DFT results

ordered W0.875Mo0.125 (No. 229) / DFT (r2SCAN) / relative increase in electrical resistivity with temperature at 300 K 0.37 % per K / specific electrical resistance at 77 K 0.67 μΩ-cm / 300 K resistivity of a 8 nm line along the most conductive of the three axes 17 μΩ-cm / current-weighted carrier mean free path ℓ (300 K) 17 nm / Drude momentum relaxation time at 300 K 17 fs / κ_e (Wiedemann–Franz, 300 K) 140 W/(m·K)
Mg2AgAu4Zn (No. 123) / PBEsol + spin-orbit coupling / relative increase in electrical resistivity with temperature at 300 K 0.34 % per K / specific electrical resistance at 77 K 1.6 μΩ-cm / 300 K resistivity of a 8 nm line along the most conductive of the three axes 18 μΩ-cm / current-weighted carrier mean free path ℓ (300 K) 14 nm / Drude momentum relaxation time at 300 K 11 fs / κ_e (Wiedemann–Franz, 300 K) 100 W/(m·K)
BaIr2GaAs (No. 107) / PBEsol + spin-orbit coupling / relative increase in electrical resistivity with temperature at 300 K 0.35 % per K / specific electrical resistance at 77 K 5.5 μΩ-cm / 300 K resistivity of a 8 nm line along the most conductive of the three axes 35 μΩ-cm / current-weighted carrier mean free path ℓ (300 K) 11 nm / Drude momentum relaxation time at 300 K 19 fs / κ_e (Wiedemann–Franz, 300 K) 26 W/(m·K)
K (Im-3m) / DFT (r2SCAN) / relative increase in electrical resistivity with temperature at 300 K 0.34 % per K / specific electrical resistance at 77 K 0.79 μΩ-cm / 300 K resistivity of a 8 nm line along the most conductive of the three axes 31 μΩ-cm / current-weighted carrier mean free path ℓ (300 K) 67 nm / Drude momentum relaxation time at 300 K 79 fs / κ_e (Wiedemann–Franz, 300 K) 210 W/(m·K)
Hf3B4 (No. 71) / PBEsol + spin-orbit coupling / relative increase in electrical resistivity with temperature at 300 K 0.44 % per K / specific electrical resistance at 77 K 1.8 μΩ-cm / 300 K resistivity of a 8 nm line along the most conductive of the three axes 17 μΩ-cm / current-weighted carrier mean free path ℓ (300 K) 10 nm / Drude momentum relaxation time at 300 K 16 fs / κ_e (Wiedemann–Franz, 300 K) 44 W/(m·K)
Sc2GeAs (Cmcm) / DFT (r2SCAN) / relative increase in electrical resistivity with temperature at 300 K 0.37 % per K / specific electrical resistance at 77 K 4.6 μΩ-cm / 300 K resistivity of a 8 nm line along the most conductive of the three axes 38 μΩ-cm / current-weighted carrier mean free path ℓ (300 K) 9.7 nm / Drude momentum relaxation time at 300 K 17 fs / κ_e (Wiedemann–Franz, 300 K) 21 W/(m·K)
La12Ni6Zn (No. 204) / DFT (r2SCAN) / relative increase in electrical resistivity with temperature at 300 K 0.34 % per K / specific electrical resistance at 77 K 65 μΩ-cm / 300 K resistivity of a 8 nm line along the most conductive of the three axes 300 μΩ-cm / current-weighted carrier mean free path ℓ (300 K) 1.1 nm / Drude momentum relaxation time at 300 K 3.5 fs / κ_e (Wiedemann–Franz, 300 K) 2.6 W/(m·K)
TbPdGa (No. 62) / DFT (r2SCAN) / relative increase in electrical resistivity with temperature at 300 K 0.34 % per K / specific electrical resistance at 77 K 9.9 μΩ-cm / 300 K resistivity of a 8 nm line along the most conductive of the three axes 54 μΩ-cm / current-weighted carrier mean free path ℓ (300 K) 3.8 nm / Drude momentum relaxation time at 300 K 7.2 fs / κ_e (Wiedemann–Franz, 300 K) 15 W/(m·K)
CaCoIrSi2 (No. 119) / PBEsol + spin-orbit coupling / relative increase in electrical resistivity with temperature at 300 K 0.40 % per K / specific electrical resistance at 77 K 1.5 μΩ-cm / 300 K resistivity of a 8 nm line along the most conductive of the three axes 24 μΩ-cm / current-weighted carrier mean free path ℓ (300 K) 13 nm / Drude momentum relaxation time at 300 K 22 fs / κ_e (Wiedemann–Franz, 300 K) 57 W/(m·K)
YNi2Ge2 (No. 139) / DFT (r2SCAN) / relative increase in electrical resistivity with temperature at 300 K 0.35 % per K / specific electrical resistance at 77 K 4.0 μΩ-cm / 300 K resistivity of a 8 nm line along the most conductive of the three axes 23 μΩ-cm / current-weighted carrier mean free path ℓ (300 K) 6.1 nm / Drude momentum relaxation time at 300 K 9.2 fs / κ_e (Wiedemann–Franz, 300 K) 33 W/(m·K)
NiIr8 (No. 139) / DFT (r2SCAN) / relative increase in electrical resistivity with temperature at 300 K 0.36 % per K / specific electrical resistance at 77 K 2.3 μΩ-cm / 300 K resistivity of a 8 nm line along the most conductive of the three axes 21 μΩ-cm / current-weighted carrier mean free path ℓ (300 K) 4.6 nm / Drude momentum relaxation time at 300 K 8.6 fs / κ_e (Wiedemann–Franz, 300 K) 49 W/(m·K)
V3Co (Pm-3n) / DFT (r2SCAN) / relative increase in electrical resistivity with temperature at 300 K 0.40 % per K / specific electrical resistance at 77 K 2.0 μΩ-cm / 300 K resistivity of a 8 nm line along the most conductive of the three axes 36 μΩ-cm / current-weighted carrier mean free path ℓ (300 K) 6.3 nm / Drude momentum relaxation time at 300 K 17 fs / κ_e (Wiedemann–Franz, 300 K) 31 W/(m·K)
CsCl-type ScRu / DFT (r2SCAN) / relative increase in electrical resistivity with temperature at 300 K 0.37 % per K / specific electrical resistance at 77 K 0.97 μΩ-cm / 300 K resistivity of a 8 nm line along the most conductive of the three axes 12 μΩ-cm / current-weighted carrier mean free path ℓ (300 K) 11 nm / Drude momentum relaxation time at 300 K 13 fs / κ_e (Wiedemann–Franz, 300 K) 110 W/(m·K)
Rh3Si4 (No. 62) / DFT-PBEsol / relative increase in electrical resistivity with temperature at 300 K 0.38 % per K / specific electrical resistance at 77 K 4.3 μΩ-cm / 300 K resistivity of a 8 nm line along the most conductive of the three axes 24 μΩ-cm / current-weighted carrier mean free path ℓ (300 K) 11 nm / Drude momentum relaxation time at 300 K 17 fs / κ_e (Wiedemann–Franz, 300 K) 25 W/(m·K)
Mg3Ni2Al (No. 227) / DFT (r2SCAN) / relative increase in electrical resistivity with temperature at 300 K 0.38 % per K / specific electrical resistance at 77 K 1.2 μΩ-cm / 300 K resistivity of a 8 nm line along the most conductive of the three axes 27 μΩ-cm / current-weighted carrier mean free path ℓ (300 K) 15 nm / Drude momentum relaxation time at 300 K 25 fs / κ_e (Wiedemann–Franz, 300 K) 74 W/(m·K)
Y2Ga6Al (P-3m1) / DFT (r2SCAN) / relative increase in electrical resistivity with temperature at 300 K 0.35 % per K / specific electrical resistance at 77 K 4.0 μΩ-cm / 300 K resistivity of a 8 nm line along the most conductive of the three axes 38 μΩ-cm / current-weighted carrier mean free path ℓ (300 K) 9.3 nm / Drude momentum relaxation time at 300 K 9.8 fs / κ_e (Wiedemann–Franz, 300 K) 33 W/(m·K)